We ran MACE-MPA-0 (machine-learned potential) on tetragonal Mg₄SeTe₃ (I4̄2m) and found that its atomic volume is 32.2 A^3/atom.